formula	space group	case	functional	remark	formation energy [eV per atom]	measured
orthorhombic NiPdGeSi	No. 25	-	DFT (PBE)	-	-0.28	-
cubic VB (vanadium monoboride)	No. 225	-	DFT-LDA	doubtful: it includes the strain energy of another functional's geometry	-0.41	VB (Cmcm): formation enthalpy = -138.49 kJ/mol (298 K)
trigonal SnSi2Ge3	No. 156	-	MACE-MPA-0 (machine-learned potential)	-	0.08	-
monoclinic Al3Ga2ScN6	No. 8	-	DFT (PBEsol)	-	-1.15	-
monoclinic LaTaO4 (lanthanum tantalate)	No. 13	-	r2SCAN meta-GGA	-	-3.52	-
Hf3Ta2C5	Immm	-	PET-OMat-S (machine-learned potential)	-	-0.89	-
rhombohedral Au3PS3	No. 161	-	r2SCAN meta-GGA	doubtful: it includes the strain energy of another functional's geometry	-0.10	-
monoclinic Fe6Mn	No. 12	-	SevenNet-0 (machine-learned potential)	-	0.00	-
tetragonal GaAlAg2Te4	No. 82	-	WC	-	-0.20	-
InGaS2	P-3m1	-	DFT-LDA	doubtful: it includes the strain energy of another functional's geometry	-0.62	-
YB2C2	P4/mbm	-	PET-MAD-S 1.6 (machine-learned potential)	-	-0.59	-
hexagonal Co6TiSi6	No. 191	-	DFT (PBEsol)	-	-0.64	-
monoclinic ZrHf6N7	No. 12	-	DFT (PBE)	-	-1.75	-
orthorhombic MoNbSe4	No. 59	freestanding sheet, 1L	PBE+D3(BJ)	-	-0.63	-
monoclinic Nb3Ti2HfN6	No. 12	-	DFT (PBEsol)	-	-1.54	-
HfSiC2	P63mc	-	PET-OMat-S (machine-learned potential)	-	-0.07	-